Calculated properties

r2SCAN+rVV10 predicts that the TiN/o-Hf0.5Zr0.5O2/TiN stack in short circuit ((001)-oriented Pca2_1 film, Ti-terminated (111) electrodes) (8 cation planes thick, ordered alloy, rock-salt TiN strained to fit the film, abrupt single-domain model, polarization counted from cubic fluorite, with Mo in place of the metal of the electrode's first plane at its top interface, polarized toward the top interface, at the interface that the polarization points away from) (remark: not checked against measurements) has a 2D density of O(film)···Ti(electrode) close contacts of 22.7 per nm², a minimum O(film)–Ti(electrode) interatomic distance d_min of 2.07 angstrom, a mean contact distance d(O_film–Ti_electrode) of 2.15 angstrom, a 2D density of Zr(film)···Ti(electrode) close contacts of 12.6 per nm², a minimum Zr(film)–Ti(electrode) interatomic distance d_min of 2.94 angstrom and a mean contact distance d(Zr_film–Ti_electrode) of 3.44 angstrom. r²SCAN gives an In atom (bonded to 6 O at 2.10 to 2.43 Å) in amorphous In-Ga-Zn oxide (In:Ga:Zn = 3:2:1) (defect-free, quenched sample 7) (remark: such values missed their lab check, which had only other elements; a learned potential made the glass) a C_Q (e²qQ/h) of ¹¹⁵In of 292 MHz and an asymmetry parameter η of the electric field gradient tensor of 0.70. HSE06 ΔSCF on r2SCAN+rVV10 geometries predicts that an O atom (bonded to C, and to Ti of the surface) of intact adsorbed acetic acid on fluorinated (101) surface of anatase TiO2 carrying 5.2 terminal (singly bonded) and 5.2 bridging F per nm² (adsorption density 0.86 nm⁻²) (remark: its lab check passed, but had no case like this) has an O 1s binding energy (referenced to the vacuum level of the adsorbate-free surface, calibrated to one measured line) of 539.17 eV and an O 1s chemical shift referenced to the substrate's own O 1s line of 1.64 eV. r²SCAN predicts that an In atom (with a share of the trapped electrons; neighbours O at 2.16, 2.24, 2.25 and 2.54 Å; nearest metal In at 2.90 Å; 1.76 Å from the defect) at an O vacancy holding one H (charge -1; as H on metal; the missing O was bonded to 2 In and 1 Zn; nearest metals In at 1.8 Å, In at 1.9 Å, Zn at 2.2 Å, Ga at 2.8 Å and Ga at 3.0 Å) in amorphous InGaZnO4 (remark: not checked against measurements; a learned potential made the glass; the structure isn't a minimum in HSE06; it may ionize in a larger cell; metals trap two of the electrons, and in HSE06 such forms are almost never as stable as charge +1; without the cell's charged background, about 0.2 eV higher per unit of positive charge; with the core hole its sign may differ) has an initial-state chemical shift of the In 1s binding energy from its mean in the defect-free film of 0.30 eV and an In 1s binding energy shift in the initial-state approximation, relative to the same atom without the defect of 0.33 eV. r²SCAN gives an O atom (neighbours Ga at 1.81 Å (which has 4 O), Ga at 1.89 Å (5 O), Ga at 2.03 Å (5 O); 2.26 Å from the defect) at an O vacancy (charge +2; the missing O was bonded to 3 Ga; nearest metals Ga at 2.2 Å, Ga at 2.5 Å, Ga at 2.6 Å, Ga at 3.1 Å and Zn at 3.1 Å) in amorphous Ga-Zn oxide (Ga:Zn = 5:1) (remark: not checked against measurements; a learned potential made the glass; without the cell's charged background, about 0.2 eV higher per unit of positive charge; with the core hole its sign may differ) an initial-state chemical shift of the O 1s binding energy from its mean in the defect-free film of 0.46 eV and an O 1s binding energy shift in the initial-state approximation, relative to the same atom without the defect of 0.76 eV. rev-vdW-DF2 predicts that an ordered monolayer of the amine C8H19N (R-NH2 → RNH2*, R = octyl) on clean Ag(111) (packing density 5.56 molecules/nm², 2 per supercell) (remark: this kind of calculation missed its lab check; such changes were mostly too negative; not every molecule is bonded to the surface) has a coating-induced work function change of -1.79 eV. HSE predicts that a defect pair of a Zr dopant on a Si site and an Al dopant on a Si site (ZrSi–AlSi) in α-quartz silicon dioxide (charge 0, spin 1/2, about C1 symmetry, nucleus: Si with 4 O at 1.60 to 1.62 Å, 3.46 Å from the atom with the most spin) (remark: HSE06, which gave the structure, may spread the hole too far) has an atomic spin population (Voronoi partitioning) of -0.001 electrons, a s-orbital spin population in the atom's PAW sphere of -0.001 electrons, a p-projected spin magnetization within the atom's PAW sphere of -0.002 electrons and a d-orbital spin population in the atom's PAW sphere of 0.002 electrons. B3LYP-D4/C-PCM predicts that intermediate 2 for H3O⁺-promoted hydrolysis of the Si–N bond of SiF3–N(SiH3)2, a cluster model of silicon nitride, in water (1 further explicit water, etchant at 1 mol/L, associative path; at this point: adduct) has a distance between the central Si and the leaving N of 1.921 angstrom, an internuclear separation R(Si–O) of the new bond of 1.788 angstrom and a ∠(new ligand–central atom–leaving group) of 175 deg. HISS + one-dimensional multiphonon theory with HSE06 coupling gives Ag on Hf's site in HfZrO4 (Pc) (net spin 2 μB at charge +1 and 1 μB at charge 0, in a metastable form at charge 0) (remark: the same atoms are lower as another defect; the host also self-traps holes; such values missed their lab check badly, and real capture can be far faster) a direct MPE hole capture cross section at room temperature (initial charge 0) of 4.4e-15 cm². HSE06//r2SCAN+rVV10 predicts that the removal of one surface atom as SiO(g) on 4H-polytype SiC(000-1) with a single H on each top C atom, after it has adsorbed 1.0 O per nm² (0.98 nm² surface cell) (remark: not checked against measurements; a rebuilt layer, which a real surface needn't reach; an upper bound; on the hexagonally stacked one of this polytype's two terraces) has an energy cost of removal at the easiest site found, with any ligands abstracted from the surface of 8.76 eV. r²SCAN gives an O atom (bonded to 1 In and 3 Zn; 3.14 Å from the defect) at an O vacancy holding two H (charge +2; as one H on metal and a hydroxyl; the missing O was bonded to 4 Zn; nearest metals Zn at 1.9 Å, Zn at 1.9 Å, Zn at 2.1 Å, Zn at 3.2 Å and Zn at 3.4 Å) in amorphous oxide of In and Zn in the atomic ratio 1:3 (remark: such values missed their lab check; a learned potential made the glass) a ¹⁷O NMR quadrupolar coupling parameter C_Q of -2.94 MHz and an asymmetry parameter η of the electric field gradient tensor of 0.67. HSE06 on r2SCAN geometries gives an O atom (bonded to 2 In, 1 Ga and 1 Zn; 3.17 Å from the defect) at interstitial H (charge -1; as H on metal; nearest metals Zn at 1.9 Å, Ga at 2.0 Å, In at 2.1 Å, In at 3.1 Å and In at 3.1 Å) in amorphous multicomponent oxide with In, Ga and Zn cations in a mole ratio of 10:1:1 (remark: such values missed their lab check; a learned potential made the glass; usually not the lowest form at this charge) a ¹⁷O NMR quadrupolar coupling parameter C_Q of 4.33 MHz. GGA-PBEsol gives the band of the bend of GeH bonded to Ge and two Si (the higher in wavenumber of 2 such; one mode per cell) at the reacting site after the step O-H* + MoO2Cl2 → O-MoO2Cl* + HCl on Si0.5Ge0.5(100), with OH on each dimer's Si and H on its Ge, on alternate sides of the row (1.2 nm² cell) (remark: not checked against measurements; one random arrangement of the alloy; the product may have lower forms; rough, from few k-points) a sum of the two in-plane components of the infrared intensity per cell of 140 km/mol. r2SCAN + T-matrix predicts that a Se dopant on an O site (SeO) in β-gallia (3-coordinated O site (2 octahedral Ga neighbours), q = +2, off-center Se) (remark: not checked against measurements; the defect's scattering is probably a little low; a charged defect's resonance can depend on the cell's size) has a f_res,min from the phonon scattering phase shifts, sharp or broad resonance of 2.2 THz. optB88-vdW//rev-vdW-DF2 predicts that adsorbed AlCl3 → adsorbed AlCl2 + adsorbed Cl on Al/Ni-terminated NiAl(110) bearing 3.0 Me-amd ligands per nm² (1.64 nm² cell, Me-amd: N,N'-dimethylacetamidinate) (remark: the same calculation in rev-vdW-DF2 missed its lab check on clean surfaces' barriers; any barrier to entering the layer is left out) has an energy of the activated complex relative to the reactant in the gas phase of -0.72 eV. r2SCAN+rVV10 gives the reaction La-O + HBr → La-Br + H-O of one molecule with one La-O bond in vitreous La2Si2O7 (one 2.64-Å bond chosen as typical, the La under attack bonded to 8 O, the departing O to 1 Si and 3 La at 94°, 98° and 113° to that bond, in the reacted structure) (remark: a learned potential made the glass; other bonds change too; the molecule falls apart with no barrier; the attacked bond doesn't fully break) a r(La_attacked–O_leaving) of 2.74 angstrom, a distance between the attacked La and the Br of the molecule of 2.90 angstrom, an interatomic distance between the reacting molecule's Br and the migrating H of 3.92 angstrom and a distance of the transferred hydrogen atom from the leaving oxygen atom of 1.05 angstrom. r²SCAN predicts that amorphous tin zinc oxide (Sn:Zn = 1:1 in atomic ratio) with interstitial hydrogen (charge +1, hydroxyl configuration, O coordinated to Zn at 1.94 Å and Sn at 2.11 Å, second-nearest O to H at 1.75 Å) (remark: a learned potential made the glass; this method's wavenumbers just missed their lab check) has an O-H stretching frequency in the harmonic approximation of 3346 1/cm, an O–H bond length of 0.984 angstrom and a Bader atomic charge of H of 0.62 e. r²SCAN predicts that vacancy-mediated migration of Nb in trinickel silicide (#221) (substitutional on the Ni site, paired with V_Ni) (remark: this method missed its lab check; an upper bound) has an activation energy for diffusion with a frozen-in vacancy concentration of 0.71 eV. BEEF-vdW on rev-vdW-DF2 geometries gives an ordered monolayer of the amine C6H7N (R-NH2 → RNH2*, R = phenyl) on bare wurtzite ZnO(10-10) (remark: this kind of calculation missed its lab check) a packing density with the lowest energy per molecule among 2.39, 2.98 and 3.98 of 2.98 molecules/nm². PBE0-D3(BJ)/SMD//B3LYP-D4 gives the aqueous cleavage of the Si-O bond of SiF3-OGa(OH)2(H2O) (a cluster model of a silicate of Ga) by F⁻ (3 further explicit waters, etchant at 1 mol/L, associative path) (remark: this method missed its lab check; includes the metal's uptake of water; the metal may hold too few waters; forms with a further bridge, which can be much lower, were left out) a free energy of adduct intermediate IM3 with respect to the isolated reactants at 25 °C of -28.9 kJ/mol, a free energy of the H-transfer transition state TS4 relative to the isolated reactants at 25 °C of -22.2 kJ/mol, a relative Gibbs energy of intermediate 4 (adduct, 25 °C, separated reactants taken as zero) of -24.3 kJ/mol, a relative Gibbs energy of transition state 5 (Si–O scission, 25 °C, separated reactants = 0) of -3.0 kJ/mol and a G_rel of the product complex (25 °C, reference: infinitely separated reactants) of -20.5 kJ/mol. r²SCAN predicts that B on Ta's site in amorphous Ru37Ta37N26 (mean over sites) (remark: not checked against measurements; a learned potential made the glass; only 2 sites gave a value) has a site-substitution energy against elemental bulk B and Ta of 2.02 eV. In the lab, BaF2 (Fm-3m) shows a = 6.19 Å. RPBE predicts that barium fluoride (#225) (cubic fluorite phase) has an a of 6.359 angstrom. transition-state theory on RPBE with PBEsol's prefactor gives the isolated Sn adatom on Pt(111) at an A step (square microfacet) (remark: the same calculation in r2SCAN+rVV10 missed its lab check on barriers) a Γ_edge per path for hops along the step foot at 25 °C of 290000 s⁻¹, a Γ_edge per path for hops along the step foot at 100 °C of 7.4e+06 s⁻¹, a Γ_edge per path for hops along the step foot at 250 °C of 3e+08 s⁻¹ and a Γ_edge per path for hops along the step foot at 400 °C of 2.3e+09 s⁻¹. rev-vdW-DF2//r2SCAN+rVV10 gives the etch reaction MgCl2(s) + 2 Htfac(g) → Mg(tfac)2(g) + 2 HCl(g) (tfac = trifluoroacetylacetonate) of MgCl2 in its bulk form (R-3m) (remark: only r2SCAN+rVV10 has a lab check's verdict) an overall energy of reaction per atom etched of 1.25 eV. GGA-PBEsol predicts that a defect pair of a vacant Ta site and a Cu dopant on a Ta site (VTa–CuTa) in rock salt tantalum monocarbide (ground-state configuration along the migration path) (remark: a rival form or path lies close; not checked against measurements) has a relaxation volume ΔV_rel of -3.5 Å^3. transition-state theory on RPBE with PBEsol's prefactor gives a single Ru adatom at an A step (with a square microfacet), with Co in every third site of its edge, of Ru(0001) (remark: the same calculation in r2SCAN+rVV10 missed its lab check on barriers; functionals disagree on its spin; the added element's arrangement is assumed) a rate constant k(25 °C) per path for terrace hops of 21 s⁻¹, a rate constant k(100 °C) per path for terrace hops of 3800 s⁻¹, a rate constant k(250 °C) per path for terrace hops of 1.4e+06 s⁻¹ and a rate constant k(400 °C) per path for terrace hops of 3.8e+07 s⁻¹. optB88-vdW on rev-vdW-DF2 geometries predicts that an ordered monolayer of the amine C10H6F17N (R-NH2 → RNH2*, R = 1H,1H,2H,2H-perfluorodecyl) on bare Au(111) (remark: not checked against measurements; without the herringbone reconstruction; a small difference, which magnifies errors) has a reaction energy ΔEr per molecule inserted into the monolayer (from 2.29 to 2.75 molecules/nm², negative if downhill) of -1.9 eV and a reaction energy ΔEr per molecule inserted into the monolayer (from 2.75 to 3.43 molecules/nm², negative if downhill) of -1.7 eV. r2SCAN+rVV10//rev-vdW-DF2 predicts that SiH2Cl2* → SiHCl2* + H* on Ni/Si-terminated NiSi(111) with 1.7 preadsorbed CH2CHCH2 per nm² (surface cell area 1.16 nm²) (remark: not checked against measurements) has a reaction energy E_rxn, non-interacting separate adsorbates of -1.48 eV. G0W0@ωB97X-D3(BJ)//ωB97X-D3(BJ) gives gaseous ScCl2(OSiMe3) (name: dichloro(trimethylsiloxo)scandium) (remark: not checked against measurements) a binding energy of occupied level 7, counted from the highest, with levels of like energy grouped of 13.4 eV, a binding energy of occupied level 8, counted from the highest, with levels of like energy grouped of 13.8 eV, a binding energy of occupied level 9, counted from the highest, with levels of like energy grouped of 14.2 eV, a binding energy of occupied level 10, counted from the highest, with levels of like energy grouped of 14.8 eV, a binding energy of occupied level 11, counted from the highest, with levels of like energy grouped of 16.6 eV and a binding energy of occupied level 12, counted from the highest, with levels of like energy grouped of 22.4 eV. harmonic transition-state theory on RPBE//rev-vdW-DF2 predicts that SiH2I2(ads) → SiHI2(ads) + H(ads) on Si-terminated NiSi2(111), CH2CHCH2-precovered at 5.2 nm⁻² (surface cell area 1.15 nm²) (remark: the surface itself rearranges; the layer rearranges into a higher form than its reference, and a lower one may exist; the layer has a lower arrangement that the search missed; the search may have missed a lower arrangement of the layer; the barrier may be too low, as DFT didn't follow the whole path) has a log10 kb (s⁻¹ per site, unit coverages) at 300 °C of 8.6. DD-PBE0 on HSE06 geometries gives a defect pair of a La dopant on an Al site and a Ge dopant on an Al site (LaAl–GeAl) in alpha-aluminium oxide (#167) (charge 0, spin 1/2, about C1 symmetry, nucleus: O with 3 Al at 1.84 to 1.98 Å, 1 Ge at 2.15 Å and 1 La at 2.82 Å, 2.15 Å from the atom with the most spin) (remark: this charge is never the stable one) a ¹⁷O Fermi contact term of -147 MHz, an anisotropic part b of the ¹⁷O hyperfine interaction (A∥ = a_iso + 2b) of -22.5 MHz, a ¹⁷O NQCC of 1.83 MHz and an atomic spin population (Voronoi partitioning) of 0.139 electrons. r²SCAN gives an O atom (bonded to 1 In and 2 Ga; 2.92 Å from the defect) at an O vacancy holding one H (charge +1; as H on metal; the missing O was bonded to 1 In and 2 Ga; nearest metals Ga at 1.9 Å, Ga at 1.9 Å, In at 2.4 Å, In at 3.4 Å and Ga at 3.5 Å) in amorphous oxide of In and Ga in the atomic ratio 1:1 (remark: such values missed their lab check; a learned potential made the glass) a ¹⁷O NMR quadrupolar coupling parameter C_Q of 5.24 MHz and an asymmetry parameter η of the electric field gradient tensor of 0.24.